{"compound": "L12 Rh₃Ti(111) slab", "system": "11.0 Å film", "method": "MS-PBEl", "work function [eV]": 4.55}
{"compound": "NiRuY₂(110) slab", "space_group": "No. 123", "system": "9.5 Å film", "method": "r2SCAN meta-GGA", "work function [eV]": 3.47}
{"compound": "padmaite (BiPdSe)", "system": "(001) surface, 9.6 Å film", "method": "DFT (PBEsol)", "work function [eV]": 4.42}
{"compound": "Ti₃VC₃N(11-20) slab", "space_group": "No. 160", "system": "6.0 Å film", "method": "DFT-LDA", "work function [eV]": 4.07}
{"compound": "Pd₄HfSc₃(11-20) slab", "space_group": "No. 166", "system": "11.6 Å film", "method": "r²SCAN+SOC", "work function [eV]": 3.63}
{"compound": "MoAs₂ (molybdenum diarsenide)", "space_group": "No. 12", "system": "(110) surface, 6.1 Å film", "method": "r2SCAN meta-GGA", "work function [eV]": 4.80}
{"compound": "MnAsSe₄", "space_group": "No. 12", "system": "two-dimensional (2D) nanosheet, 2 layers", "method": "r²SCAN+rVV10", "work function [eV]": 5.67}
{"compound": "TaHfVC₃(110) slab", "space_group": "No. 107", "system": "6.6 Å film", "method": "DFT (PBEsol)", "work function [eV]": 3.53}
{"compound": "Sc4Rh3Cu", "space_group": "P4/mmm", "system": "(110) surface, 4.5 Å film", "method": "r2SCAN meta-GGA", "work function [eV]": 3.63}
{"compound": "Sn₃In(11-20) slab", "space_group": "No. 187", "system": "4.9 Å film", "method": "r2SCAN meta-GGA", "work function [eV]": 4.22}
{"compound": "VSiTe", "space_group": "P4/nmm", "system": "sheet, 3 layers", "method": "rMS-RPBEl", "work function [eV]": 4.37}
{"compound": "Pd₅Hf₃(110) slab", "space_group": "No. 123", "system": "4.8 Å film", "method": "r2SCAN meta-GGA", "work function [eV]": 4.13}
{"compound": "GaPdLa(10-10) slab", "space_group": "No. 189", "system": "12.4 Å film", "method": "r²SCAN+rVV10+SOC", "work function [eV]": 2.52}
{"compound": "Mn3Fe4", "space_group": "I4mm", "system": "(100) surface, 4.9 Å film", "method": "DFT (PBEsol)", "remark": "doubtful", "work function [eV]": 4.13}
{"compound": "CuY₃Mg₃Si₂(10-10) slab", "space_group": "No. 189", "system": "12.4 Å film", "method": "DFT (PBEsol)", "work function [eV]": 3.04}
{"compound": "Sn₄Pt₃(001) slab", "space_group": "No. 12", "system": "10.8 Å film", "method": "HSE06 hybrid DFT", "work function [eV]": 4.58}